Computed values

ScVO₄ in P2/c, no. 13
functional: r²SCAN
closest interatomic contact involving vanadium: 1.716 Å